DFT results

Calculations on a neutral vanadium vacancy in VPO<sub>4</sub>F (C2/c) (28-atom supercell) with r2SCAN+D3(BJ) yield a calculated largest eigenvalue gap in the neighborhood of the Fermi level of 0.795 eV and a calculated HOMO-LUMO gap of 0.125 eV. Calculations on substitutional Si on the Sb site in NaBeSb (P6<sub>3</sub>/mmc) (on 1 of 8 sublattice sites) with LAK (remark: doubtful: the moment doesn't fit the electron count, so bands are partly filled on this k-mesh) yield a calculated largest eigenvalue gap in the neighborhood of the Fermi level of 1.048 eV and a calculated HOMO-LUMO gap of 0.000 eV. Calculations on substitutional Ni on the C site (2-fold site) in α-magnesium sesquicarbide (on 1 of 24 sublattice sites) with DD-RSH-CAM (remark: doubtful) yield a calculated largest eigenvalue gap in the neighborhood of the Fermi level of 1.635 eV. With HSE, we obtain for neutral antisite Zr on the Ag sublattice (site 2 of 2) in Cs<sub>2</sub>Ag<sub>2</sub>ZrS<sub>3</sub>Se (P1) (36-atom supercell) a calculated largest eigenvalue gap in the neighborhood of the Fermi level of 1.575 eV, a calculated HOMO-LUMO gap of 0.967 eV, a total magnetic moment per cell of 1 μ_B and a maximum atom-resolved spin moment of 0.195 μ_B. Calculations on Cs<sub>2</sub>ScCl<sub>5</sub> (P4/mmm) with r²SCAN yield a calculated largest eigenvalue gap in the neighborhood of the Fermi level of 3.961 eV and a calculated HOMO-LUMO gap of 3.961 eV. Calculations on a neutral Se vacancy in W2SSeTe2 (P3m1) (24-atom cell) with TPSSh (remark: doubtful) yield a calculated largest eigenvalue gap in the neighborhood of the Fermi level of 0.249 eV and a calculated HOMO-LUMO gap of 0.249 eV. With MGGAC, we obtain for a neutral Cs vacancy in CsLaTe<sub>2</sub> (P6<sub>3</sub>/mmc) (32-atom supercell) a calculated largest eigenvalue gap in the neighborhood of the Fermi level of 2.403 eV and a calculated HOMO-LUMO gap of 0.000 eV. With HSE, we obtain for substitutional Cd on the Hf site in cotunnite hafnium oxide (Pnma) (on 1 of 8 sublattice sites) a calculated largest eigenvalue gap in the neighborhood of the Fermi level of 4.022 eV, a calculated HOMO-LUMO gap of 0.496 eV, a total magnetic moment per cell of 2 μ_B and a maximum atom-resolved spin moment of 0.618 μ_B. In the lab, undoped HfO2 (phase not stated) shows a band gap of 5.9 eV.